First-principles data

With r2SCAN, we obtain for Y$_{5}$PtAu$_{2}$ in Pbam a nearest neighbours (Y–Pt) of 2.71 Å and a nearest neighbours (Y–Au) of 2.90 Å.
Calculations on C$_{3}$H$_{5}$N$_{5}$O$_{6}$ in P$\bar{1}$ with r2SCAN+rVV10 yield a nearest neighbours (H–O) of 1.00 Å, a nearest neighbours (H–N) of 1.03 Å, a nearest neighbours (C–H) of 1.08 Å, a nearest neighbours (O–N) of 1.24 Å, a nearest neighbours (C–N) of 1.30 Å and a nearest neighbours (C–O) of 1.33 Å.
With r2SCAN, we obtain for NbMnB$_{4}$ in Pbam a nearest neighbours (B–B) of 1.66 Å, a nearest neighbours (Mn–B) of 2.14 Å and a nearest neighbours (Nb–B) of 2.43 Å.
Calculations on LaScMgPt$_{2}$ in I$\bar{4}$m2 with r2SCAN yield a nearest neighbours (Mg–Pt) of 2.71 Å, a nearest neighbours (Sc–Pt) of 2.71 Å and a nearest neighbours (La–Pt) of 3.29 Å.
Calculations on ordered IrSn$_{0.5}$Ge$_{0.5}$ in P2$_{1}$/c with r2SCAN yield a nearest neighbours (Ir–Ge) of 2.46 Å and a nearest neighbours (Ir–Sn) of 2.70 Å.
Calculations on Ba$_{2}$Ga$_{6}$O$_{11}$ in Pnnm with r2SCAN yield a nearest neighbours (Ga–O) of 1.82 Å and a nearest neighbours (Ba–O) of 2.63 Å.
With r2SCAN, we obtain for UCoSbH$_{2}$ in P6$_{3}$/mmc a nearest neighbours (Co–H) of 1.58 Å, a nearest neighbours (Co–Sb) of 2.47 Å and a nearest neighbours (U–H) of 2.53 Å.
With r2SCAN, we obtain for BaSr$_{2}$Ga in P4/mmm a nearest neighbours (Sr–Ga) of 3.37 Å and a nearest neighbours (Ba–Ba) of 3.99 Å.
With r2SCAN, we obtain for MgAuO$_{2}$ in Cmmm a nearest neighbours (Au–O) of 2.01 Å and a nearest neighbours (Mg–O) of 2.05 Å.
Calculations on ordered Sc$_{3}$As$_{0.5}$P$_{1.5}$ in P2$_{1}$/m with r2SCAN yield a nearest neighbours (Sc–P) of 2.52 Å and a nearest neighbours (Sc–As) of 2.79 Å.
Calculations on VCu$_{2}$Au$_{3}$ in P4/mmm with r2SCAN yield a nearest neighbours (Cu–Au) of 2.66 Å and a nearest neighbours (V–Au) of 2.79 Å.
With r2SCAN+U, we obtain for ordered Cu$_{2}$Br$_{0.5}$Cl$_{2.5}$ in Pmmn a nearest neighbours (Cu–Cl) of 2.24 Å and a nearest neighbours (Cu–Br) of 2.40 Å.
Calculations on La2AlSi3 in Imm2 with r2SCAN yield a nearest neighbours (Si–Si) of 2.35 Å, a nearest neighbours (Al–Si) of 2.43 Å and a nearest neighbours (La–Si) of 3.12 Å.
With r2SCAN+rVV10, we obtain for RhTh$_{4}$Te$_{2}$Se in P2/m a nearest neighbours (Rh–Th) of 2.83 Å, a nearest neighbours (Th–Se) of 2.96 Å and a nearest neighbours (Th–Te) of 3.17 Å.
Calculations on ScMnCu$_{4}$Zn$_{2}$ in P4/mmm with r2SCAN yield a nearest neighbours (Cu–Zn) of 2.55 Å, a nearest neighbours (Mn–Cu) of 2.55 Å and a nearest neighbours (Sc–Cu) of 2.66 Å.
With r2SCAN+rVV10, we obtain for KMnScTe$_{3}$ in Cmcm a nearest neighbours (Mn–Te) of 2.66 Å, a nearest neighbours (Sc–Te) of 2.96 Å and a nearest neighbours (K–Te) of 3.52 Å.
Calculations on V$_{2}$Co$_{9}$Ni in P4/mmm with r2SCAN yield a nearest neighbours (Co–Co) of 2.45 Å, a nearest neighbours (Co–Ni) of 2.45 Å and a nearest neighbours (V–Co) of 2.47 Å.
With r2SCAN, we obtain for Sc$_{2}$Pd$_{4}$In$_{3}$ in P$\bar{3}$m1 a nearest neighbours (Sc–Pd) of 2.75 Å and a nearest neighbours (Pd–In) of 2.76 Å.
Calculations on RbNiCr$_{2}$O$_{8}$ in P$\bar{3}$ with r2SCAN+U yield a nearest neighbours (Cr–O) of 1.60 Å, a nearest neighbours (Ni–O) of 1.93 Å and a nearest neighbours (Rb–O) of 3.00 Å.
Calculations on Tl$_{3}$Nd$_{2}$DySe$_{6}$ in C2/m with r2SCAN+rVV10 yield a nearest neighbours (Dy–Se) of 2.87 Å, a nearest neighbours (Nd–Se) of 2.95 Å and a nearest neighbours (Tl–Se) of 3.28 Å.
With r2SCAN, we obtain for NiTa4S8 in P63/mmc a nearest neighbours (Ni–S) of 2.42 Å and a nearest neighbours (Ta–S) of 2.44 Å.
With r2SCAN+U, we obtain for Ba$_{2}$NiNbO$_{6}$ in Fm$\bar{3}$m a nearest neighbours (Nb–O) of 1.99 Å, a nearest neighbours (Ni–O) of 2.04 Å and a nearest neighbours (Ba–O) of 2.85 Å.
Calculations on La$_{4}$MgMo$_{2}$O$_{12}$ in P$\bar{1}$ with r2SCAN+U yield a nearest neighbours (Mo–O) of 1.87 Å, a nearest neighbours (Mg–O) of 2.08 Å and a nearest neighbours (La–O) of 2.36 Å.
Calculations on Pd$_{12}$Ag$_{3}$Al in P4/mmm with r2SCAN yield a nearest neighbours (Pd–Al) of 2.69 Å, a nearest neighbours (Pd–Pd) of 2.69 Å and a nearest neighbours (Pd–Ag) of 2.79 Å.